Computed values

[optB88-vdW] TiIrAu in C2/m, (100) surface, 17.4 Å film (remark: doubtful: it includes the strain energy of another functional's geometry): surface energy = 2.1 J/m²
[HISS] Cs3Rb2I5 in C2/m, (100) surface, 22.9 Å film (remark: doubtful: it includes the strain energy of another functional's geometry): surface energy = 0.2 J/m²
[DFT-PBEsol] (010) MnFe3Co2 surface in Cmmm, t_film = 17.9 Å: surface energy = 2.8 J/m²
[DFT (LDA)] Y2Ga2Se in R-3m, (11-20) surface, 8.2 Å film (remark: doubtful: it includes the strain energy of another functional's geometry): surface energy = 1.4 J/m²